| crystal | case | method | remark | result |
|---|---|---|---|---|
| reaction Rh(MeCp)(chd)(g) + 63/2 H2O2(g) → Rh(s) + 12 CO2(g) + 39 H2O(g) | chd: 1,3-cyclohexadiene | rev-vdW-DF2 | this method missed its lab check, putting depositions too far uphill | reaction energy without zero-point or thermal corrections -97.65 eV; Gibbs free energy of reaction at 200 °C and 1 bar partial pressure of each gas -110.26 eV; Gibbs free energy of reaction at 300 °C and 1 bar partial pressure of each gas -112.76 eV; Gibbs free energy of reaction at 400 °C and 1 bar partial pressure of each gas -115.18 eV |
| gas-phase dissociative electron attachment e⁻ + YH(tBu)2 → Y(tBu)2⁻ (rearranged) + H | - | ωB97M-V//ωB97X-D3(BJ) | not checked against measurements | minimum energy thermochemically required for the reaction at 0 K 2.33 eV |
| amorphous Ga-Zn oxide (Ga:Zn = 5:1) | O atom (bonded to 3 Ga; 3.68 Å from the defect) at an O vacancy with one H 2.9 Å away (charge -1; as H on metal; the missing O was bonded to 3 Ga; the metals nearest to the vacant site are Ga at 1.6 Å, Ga at 1.6 Å, Ga at 2.1 Å, Ga at 3.4 Å and Ga at 3.4 Å) | DFT (r2SCAN) | such values missed their lab check; a learned potential made the glass; metals trap two of the electrons | electric quadrupole coupling constant C_Q of the O-17 nucleus 5.72 MHz; electric-field-gradient (EFG) asymmetry η 0.12 |
| Si(111):H (1 H per top Si) | etch step (*Si)GeH2(OH) + H(g) → *Si• + GeH3(OH)(g) (H• breaking the last Ge-Si back bond, from the Ge side), in-plane cell area of 1.15 nm² | RPBE//r²SCAN+rVV10 | r2SCAN+rVV10 missed its lab check on barriers; a lower path may exist; for an etchant aimed at that atom, though a free one may go elsewhere; semilocal DFT tends to lower or remove radicals' barriers | E_a (from the adsorbed state) 0.01 eV; ΔE‡ measured from the separated reactants 0.13 eV; transition-state energy relative to the adsorbed products 1.18 eV; overall barrier height (greatest energy of any state above any preceding one, desorption steps included) 0.13 eV |